Calculated properties

When YVO4 (I41/amd) is measured, the band gap is 3.8 eV.
Task: estimate the G0W0 with the Bethe-Salpeter equation (from r²SCAN) result for YVO4 [I41/amd].
Answer: computed optical gap by G0W0 and the Bethe-Salpeter equation 4.17 eV, energy of the lowest direct exciton by G0W0 and the Bethe-Salpeter equation 4.17 eV and computed binding energy of the exciton that the optical gap counts 1.03 eV

Task: estimate the G0W0 with the Bethe-Salpeter equation (from r²SCAN) result for BaMo3O10 [P21/c].
Answer: computed optical gap by G0W0 and the Bethe-Salpeter equation 3.47 eV, energy of the lowest direct exciton by G0W0 and the Bethe-Salpeter equation 3.50 eV and computed binding energy of the exciton that the optical gap counts 0.92 eV

Task: estimate the G0W0 with the Bethe-Salpeter equation (from r²SCAN) result for SnNbO3F [No. 14] (remark: estimated for the indirect exciton, with the direct one at 3.35 eV).
Answer: computed optical gap by G0W0 and the Bethe-Salpeter equation 3.21 eV

Task: estimate the G0W0 with the Bethe-Salpeter equation (from r²SCAN) result for Cs3Sb2Br6Cl3 [No. 164].
Answer: computed optical gap by G0W0 and the Bethe-Salpeter equation 3.14 eV, energy of the lowest direct exciton by G0W0 and the Bethe-Salpeter equation 3.14 eV and computed binding energy of the exciton that the optical gap counts 0.26 eV

Task: estimate the G0W0 with the Bethe-Salpeter equation (from r²SCAN) result for C14H6N6Se [No. 1] (remark: estimated for the indirect exciton, with the direct one at 1.20 eV).
Answer: computed optical gap by G0W0 and the Bethe-Salpeter equation 1.09 eV

As measured, ZrO2 (P42/nmc) has a band gap of 5.8 eV (tetragonal).
Task: estimate the G0W0 with the Bethe-Salpeter equation (from r²SCAN) result for ZrO2 (zirconia) [No. 137] (remark: estimated for the indirect exciton, with the direct one at 5.77 eV).
Answer: computed optical gap by G0W0 and the Bethe-Salpeter equation 5.68 eV

Measurements on BaTiO3 (P4mm) find a band gap of 3.3 eV (tetragonal).
Q: What does G0W0 with the Bethe-Salpeter equation (from r²SCAN) give for tetragonal barium titanate [No. 99] (remark: estimated for the indirect exciton, with the direct one at 3.69 eV)?
A: The computed optical gap by G0W0 and the Bethe-Salpeter equation is 3.19 eV.

Task: estimate the G0W0 with the Bethe-Salpeter equation (from r²SCAN) result for MgB4O7 (magnesium tetraborate) [No. 63] (remark: estimated for the indirect exciton, with the direct one at 9.71 eV).
Answer: computed optical gap by G0W0 and the Bethe-Salpeter equation 9.58 eV